DFT results

orthorhombic ScCuSrTe3 [Cmcm] by r2SCAN+rVV10 → m_e* 0.64 m₀
rhombohedral Ho4O5Cl2 [R-3m] by r2SCAN+D4 → calculated density 7.55 g cm⁻³, energy relative to the most stable decomposition products 28 meV atom⁻¹